First-principles data

Ag2As2O7 (C2/m, No. 12) was studied in HSE06, where its high-frequency dielectric constant ε∞ equals 4.90, its optical refractive index equals 2.21, its optical birefringence equals 0.764, its R (below Eg) equals 0.143 and its electronic polarisability equals 20.7 Å³ per formula unit.